DFT results

Formula	System	Theory	Remark	Charge state stable for all Fermi levels in the Ge band gap [e]
germanium dangling bond with three germanium neighbors after chlorine addition, close to the interface of Al2O3 with Ge(001)	0.3 Å inside the Ge from interface 1, where its top (001) surface meets Al2O3	r2SCAN	one site in one model; shallow levels aren't counted; a lower structure may be missing; the passivant also bonds to other atoms	0.00